* BaGaH₄I in #12: r2SCAN meta-GGA mean Bader charge (Ba) 1.53 e, mean Bader charge (Ga) 1.16 e, mean Bader charge (H) -0.49 e, mean Bader charge (I) -0.74 e
* AgTeS2O8 in C2/m: r2SCAN+rVV10 mean Bader charge (Ag) 0.81 e, mean Bader charge (Te) 1.96 e, mean Bader charge (S) 4.01 e, mean Bader charge (O) -1.35 e
* ThNi₂Zn in #166: r2SCAN meta-GGA mean Bader charge (Th) 1.57 e, mean Bader charge (Ni) -0.75 e, mean Bader charge (Zn) -0.07 e
* Sc₂AgZn₁₆ in #160: r2SCAN meta-GGA mean Bader charge (Sc) 1.53 e, mean Bader charge (Ag) -0.47 e, mean Bader charge (Zn) -0.16 e
* Ni3GeSe5 in P2/m: r2SCAN meta-GGA mean Bader charge (Ni) 0.41 e, mean Bader charge (Ge) 0.41 e, mean Bader charge (Se) -0.33 e
* YbCu₂ in #74: r2SCAN meta-GGA mean Bader charge (Yb) 1.34 e, mean Bader charge (Cu) -0.67 e
* Pd₉Pt₂Au in #123: r2SCAN meta-GGA mean Bader charge (Pd) 0.07 e, mean Bader charge (Pt) -0.21 e, mean Bader charge (Au) -0.17 e
* Cs2UI4Cl2 in C2/m: r2SCAN+U mean Bader charge (Cs) 0.86 e, mean Bader charge (U) 2.19 e, mean Bader charge (I) -0.64 e, mean Bader charge (Cl) -0.67 e
* TlAcI4 in C2/m: r2SCAN+rVV10 mean Bader charge (Tl) 0.60 e, mean Bader charge (Ac) 2.04 e, mean Bader charge (I) -0.66 e
* C₆H₆Cl₂HgN₂O in #2: r2SCAN+rVV10 mean Bader charge (Hg) 0.93 e, mean Bader charge (C) 0.28 e, mean Bader charge (O) -0.74 e, mean Bader charge (N) -0.97 e, mean Bader charge (H) 0.20 e, mean Bader charge (Cl) -0.56 e
* ordered Zr₀.₂Ti₀.₈Fe in #123: r2SCAN meta-GGA mean Bader charge (Zr) 1.18 e, mean Bader charge (Ti) 1.19 e, mean Bader charge (Fe) -1.19 e
* Ba₂PtAu in #11: r2SCAN meta-GGA mean Bader charge (Ba) 1.23 e, mean Bader charge (Pt) -1.41 e, mean Bader charge (Au) -1.05 e
* NaLaS2 in R-3m: r2SCAN+rVV10 mean Bader charge (Na) 0.87 e, mean Bader charge (La) 1.91 e, mean Bader charge (S) -1.39 e
* Hf₂N₂S in #71: r2SCAN meta-GGA mean Bader charge (Hf) 2.41 e, mean Bader charge (N) -1.75 e, mean Bader charge (S) -1.32 e
* CaLa3Au2 in Pmc21: r2SCAN meta-GGA mean Bader charge (Ca) 1.29 e, mean Bader charge (La) 1.11 e, mean Bader charge (Au) -2.31 e
* Fe₄Rh₃Pd in #123: r2SCAN meta-GGA mean Bader charge (Fe) 0.67 e, mean Bader charge (Rh) -0.67 e, mean Bader charge (Pd) -0.65 e
* AgTe in #12: r2SCAN+rVV10 mean Bader charge (Ag) 0.19 e, mean Bader charge (Te) -0.19 e
* CsLiMnI₄ in #11: r2SCAN+U+rVV10 mean Bader charge (Cs) 0.84 e, mean Bader charge (Li) 0.91 e, mean Bader charge (Mn) 1.15 e, mean Bader charge (I) -0.72 e
* zinc telluride (ZnTe) in #166: r2SCAN+rVV10 mean Bader charge (Zn) 0.58 e, mean Bader charge (Te) -0.58 e
* La2CuSn3 in Fmmm: r2SCAN meta-GGA mean Bader charge (La) 1.44 e, mean Bader charge (Cu) -0.48 e, mean Bader charge (Sn) -0.80 e
* Y₄ZrRh₃ in #140: r2SCAN meta-GGA mean Bader charge (Y) 1.47 e, mean Bader charge (Zr) 1.04 e, mean Bader charge (Rh) -2.31 e
* Mg12AuIn3 in P4/mmm: r2SCAN meta-GGA mean Bader charge (Mg) 1.17 e, mean Bader charge (Au) -4.15 e, mean Bader charge (In) -3.30 e
* V6CrNi in Cmmm: r2SCAN meta-GGA mean Bader charge (V) 0.31 e, mean Bader charge (Cr) -0.55 e, mean Bader charge (Ni) -1.30 e
* Rh₇Sb in #225: r2SCAN meta-GGA mean Bader charge (Rh) -0.11 e, mean Bader charge (Sb) 0.79 e
* KNaZnO₂ in #15: r2SCAN meta-GGA mean Bader charge (K) 0.81 e, mean Bader charge (Na) 0.84 e, mean Bader charge (Zn) 1.16 e, mean Bader charge (O) -1.41 e
* Sc₄NiRu₂In in #166: r2SCAN meta-GGA mean Bader charge (Sc) 1.49 e, mean Bader charge (Ni) -1.30 e, mean Bader charge (Ru) -1.89 e, mean Bader charge (In) -0.88 e
* Rb₁₄Ba₂O₉ in #147: r2SCAN+rVV10 mean Bader charge (Rb) 0.76 e, mean Bader charge (Ba) 1.37 e, mean Bader charge (O) -1.49 e
* Ba2SrIn in I-4: r2SCAN meta-GGA mean Bader charge (Ba) 0.80 e, mean Bader charge (Sr) 0.84 e, mean Bader charge (In) -2.44 e
* C16H32Cl2Ga2N2O2 in P-1: r2SCAN+rVV10 mean Bader charge (N) -1.31 e, mean Bader charge (H) 0.07 e, mean Bader charge (Ga) 1.48 e, mean Bader charge (C) 0.09 e, mean Bader charge (O) -1.27 e, mean Bader charge (Cl) -0.70 e
* DyCd₃ in #63: r2SCAN meta-GGA mean Bader charge (Dy) 1.43 e, mean Bader charge (Cd) -0.48 e
* LiHoPtSn in F-43m: r2SCAN meta-GGA mean Bader charge (Li) 0.85 e, mean Bader charge (Ho) 1.49 e, mean Bader charge (Pt) -1.93 e, mean Bader charge (Sn) -0.42 e
* CuGaW₂O₈ in #15: r2SCAN meta-GGA mean Bader charge (Cu) 1.02 e, mean Bader charge (Ga) 2.08 e, mean Bader charge (W) 3.06 e, mean Bader charge (O) -1.15 e